Calculated properties

DFT (LDA) run on molybdenum diarsenide (MoAs₂) [C2/m, #12], starting from the C2/m structure (remark: doubtful: it includes the strain energy of another functional's geometry) finished: E_form = -0.3 eV atom⁻¹
DFT-PBEsol run on cubic double perovskite barium magnesium tungstate finished: vL (polycrystal) = 5.791 km/s, polycrystalline transverse sound velocity = 3.348 km/s, θD^el = 468.8 K
DFT-HSE06 run on Ga₃AlP₂Sb₂ [Amm2, #38] finished: computed E_gap = 0.9 eV
DFT-PBEsol run on Y2In2AlN5 [R-3m] finished: lowest optical phonon frequency at Γ (imaginary shown as negative) = 76.57 cm-1